| Compound | Case | Method | Remark | Result |
|---|---|---|---|---|
| bare TiN(100) | reaction EtSH → SEt* + H* (by S-H scission, on the surface's metal atoms; EtSH = ethanethiol), 1.16 nm² cell, gas at 10 Pa | transition-state theory on r²SCAN+rVV10 | this method missed its lab check on sticking probabilities; a structure isn't fully relaxed | Arrhenius activation energy of the reaction from the adsorbed state (250 °C) 0.48 eV; log10 of the prefactor of the reaction from the adsorbed state in s⁻¹ (250 °C) 13.0; log10 of the rate constant of the reaction from the adsorbed state in s⁻¹ (250 °C) 8.4; log10 of the reverse rate constant in s⁻¹ (250 °C) 4.0; log10 of the reaction probability per collision (250 °C) -0.9 |
| amorphous SiO2 with 4.1×10¹⁴ OH/cm² | reaction O-H* + ZrCl4 → O-ZrCl3* + HCl at a full inhibitor layer of (dimethylamino)trimethylsilane (bound by SiMe3(NMe2) + H* → SiC3H9* + C2H7N; 2.8 per nm²), less one molecule per cell,, supercell area 1.45 nm², p_gas = 10 Pa | transition-state theory on ωB97M-V//r²SCAN+rVV10 | not checked against measurements; one patch of a glass that a learned potential made; the slab has a lower form; with estimated vibrations | Arrhenius activation energy of the reaction from the adsorbed state (250 °C) 0.81 eV; log10 of the rate constant of the reaction from the adsorbed state in s⁻¹ (250 °C) 5.3; log10 of the reverse rate constant in s⁻¹ (250 °C) 9.9; Arrhenius activation energy of desorption of the gaseous product (250 °C) 0.38 eV; log10 of the rate constant of desorption of the gaseous product in s⁻¹ (250 °C) 11.9; log10 of the reaction probability per collision (250 °C) -1.7 |
| hydroxylated m-ZrO2(-111) with 4.5 bridging OH/nm² | reaction O-H* + MoO2Br2 → O-MoO2Br* + HBr, supercell area 1.33 nm², p_gas = 10 Pa | transition-state theory on optB88-vdW//r²SCAN+rVV10 | r2SCAN+rVV10 missed its lab check on sticking probabilities; includes a rearrangement of the surface; the adsorbed molecule has a nearly broken bond; with estimated vibrations | Arrhenius activation energy of the reaction from the adsorbed state (250 °C) 0.44 eV; log10 of the rate constant of the reaction from the adsorbed state in s⁻¹ (250 °C) 7.5 |
| amorphous Si3N4, surface groups: 4.3 NH2/nm² + 4.3 NH/nm² | reaction N-H* + SiH4 → N-SiH3* + H2, supercell area 1.16 nm², p_gas = 10 Pa | transition-state theory on rev-vdW-DF2//r²SCAN+rVV10 | this method missed its lab check on sticking probabilities; its edge-sharing tetrahedra may be unusually reactive; one patch of a glass that a learned potential made; the saddle may be that of another motion; the slab has a lower form | Arrhenius activation energy of the reaction from the adsorbed state (250 °C) 1.42 eV; log10 of the rate constant of the reaction from the adsorbed state in s⁻¹ (250 °C) -2.7; log10 of the reverse rate constant in s⁻¹ (250 °C) -8.4; log10 of the reaction probability per collision (250 °C) -15.1 |